DFT results

Task: estimate the r2SCAN on HSE06 geometries result for a complex of a Zn vacancy and a Ga-on-Zn antisite defect (VZn–GaZn) in IGZO in No. 10 (Ga and Zn ordered in rows, charge 0, spin 1/2, about Cs symmetry, nucleus: Zn with 4 O at 1.96 to 2.02 Å, 4.38 Å from the atom with the most spin) (remark: this charge is never the stable one; the isotropic part lacks core polarization).
Answer: isotropic hyperfine coupling constant of ⁶⁷Zn -4.03 MHz and ⁶⁷Zn anisotropic hyperfine constant b (A∥ = a + 2b) 0.72 MHz

Task: estimate the r2SCAN on HSE06 geometries result for a Sn substitutional on Zn (SnZn) in B4 zinc oxide (charge +1, spin 1/2, about C3v symmetry, nucleus: Zn with 4 O at 1.94 to 2.04 Å, 3.32 Å from the atom with the most spin, mean of 6 alike) (remark: probably depends on the cell's size; the isotropic part lacks core polarization).
Answer: isotropic hyperfine coupling constant of ⁶⁷Zn 17.7 MHz and ⁶⁷Zn anisotropic hyperfine constant b (A∥ = a + 2b) 0.21 MHz